{"formula": "low-density amorphous InGaZnO4 (5.24 g/cm³)", "case": "O atom (bonded to 1 In and 2 Ga at 1.81 to 2.14 Å), defect-free, melt-quenched sample 2", "xc": "LAK on r2SCAN geometries", "remark": "such values missed their lab check; a learned potential made the glass", "¹⁷O C_Q [MHz]": 4.78}